crystal; space group; system; functional; result
orthorhombic Ge2 Si2 Ti1 V1; F222; uniaxial [100] strain of -0.8%; GGA-PBE; "distance from Si to its farthest first-shell neighbor 2.819 Å; average transverse strain 0.131 %"
monoclinic O4 Si1 Sn1; C2; at a pressure of 1.5 GPa; GGA-PBE; "distance from Si to its farthest first-shell neighbor 1.643 Å; (V − V_0)/V_0 -7.612 %"
orthorhombic Hf1 Si4 Ti1; Amm2; uniaxial [100] strain of -1.5%; GGA-PBEsol; "distance from Si to its farthest first-shell neighbor 2.786 Å; average transverse strain 0.454 %"
PtNiSi2; Pmn21; +1.5% biaxial strain in the (010) plane; GGA-PBEsol; "distance from Si to its farthest first-shell neighbor 2.759 Å; strain along the (010) plane normal -1.478 %"
FeNiSi2; P21; +1% uniaxial strain along [100]; GGA-PBE; "distance from Si to its farthest first-shell neighbor 2.825 Å; average transverse strain -0.282 %"
orthorhombic Ge1 O6 Si2; C222; under biaxial strain of +1.2% in the (001) plane; GGA-PBEsol; "distance from Si to its farthest first-shell neighbor 1.622 Å; strain along the (001) plane normal -1.519 %"
monoclinic C1 Ge1 Si1 Sn1; Cm; under biaxial strain of -3% in the (001) plane; GGA-PBE; "distance from Si to its farthest first-shell neighbor 2.011 Å; strain along the (001) plane normal 2.277 %"
monoclinic Ge1 Si4 Sn3; Cm; uniaxial [100] strain of -1%; r2SCAN meta-GGA; "distance from Si to its farthest first-shell neighbor 2.598 Å; average transverse strain 0.220 %"
orthorhombic Ge1 O8 Si1 Sn2; Cmm2; -; GGA-PBEsol; distance from Si to its farthest first-shell neighbor 1.864 Å
monoclinic Ni1 Pt1 Si4 Ti2; Pm; under biaxial strain of -1.6% in the (001) plane; GGA-PBE; "distance from Si to its farthest first-shell neighbor 2.935 Å; strain along the (001) plane normal 1.802 %"
GeSiO4; P21212; at 8 GPa; GGA-PBE; "distance from Si to its farthest first-shell neighbor 1.829 Å; (V − V_0)/V_0 -2.851 %"
monoclinic Hf1 Ni2 Si3 Ti2; Pm; under biaxial strain of +1% in the (001) plane; GGA-PBEsol; "distance from Si to its farthest first-shell neighbor 2.863 Å; strain along the (001) plane normal -1.686 %"
monoclinic C3 Si5; Cm; under biaxial strain of -1.6% in the (001) plane; r2SCAN meta-GGA; "distance from Si to its farthest first-shell neighbor 2.264 Å; strain along the (001) plane normal 1.097 %"
monoclinic Rh1 Si1; P2₁/c; under biaxial strain of -1% in the (100) plane; GGA-PBE; "distance from Si to its farthest first-shell neighbor 2.825 Å; strain along the (100) plane normal 0.823 %"
C49 TiSi2; Cmcm; -0.75% biaxial strain in the (001) plane; GGA-PBEsol; "distance from Si to its farthest first-shell neighbor 3.092 Å; strain along the (001) plane normal 0.410 %"
PbGe2SiO8; C2; +0.5% uniaxial strain along [100]; GGA-PBE; "distance from Si to its farthest first-shell neighbor 1.649 Å; average transverse strain -0.080 %"
monoclinic Ge2 Ni5 Pt1 Si4; Pm; under biaxial strain of -1.5% in the (010) plane; GGA-PBEsol; "distance from Si to its farthest first-shell neighbor 2.763 Å; strain along the (010) plane normal 2.038 %"
monoclinic Na2 O4 Si1 Zn1; Pc; under biaxial strain of +1.2% in the (001) plane; r2SCAN meta-GGA; "distance from Si to its farthest first-shell neighbor 1.646 Å; strain along the (001) plane normal -1.440 %"
monoclinic Co1 Ge1 Ni1 Si1; Pm; uniaxial [100] strain of -1.6%; GGA-PBE; "distance from Si to its farthest first-shell neighbor 2.737 Å; average transverse strain 0.764 %"
orthorhombic Si2 Ti1 Zr1; Pmc2₁; uniaxial [001] strain of -0.5%; GGA-PBEsol; "distance from Si to its farthest first-shell neighbor 2.849 Å; average transverse strain 0.138 %"
orthorhombic Mo2 Si6 W1; C222; under biaxial strain of +1% in the (010) plane; r2SCAN meta-GGA; "distance from Si to its farthest first-shell neighbor 2.695 Å; strain along the (010) plane normal -0.446 %"
orthorhombic Ge1 Si9 W5; Fmm2; under biaxial strain of -2% in the (001) plane; GGA-PBE; "distance from Si to its farthest first-shell neighbor 2.691 Å; strain along the (001) plane normal 0.819 %"
orthorhombic PtSi; -; under biaxial strain of -3% in the (001) plane; GGA-PBEsol; "distance from Si to its farthest first-shell neighbor 2.761 Å; strain along the (001) plane normal 3.244 %"
orthorhombic Ge3 N8 Si2 Sn1; Imm2; -; GGA-PBEsol; distance from Si to its farthest first-shell neighbor 1.966 Å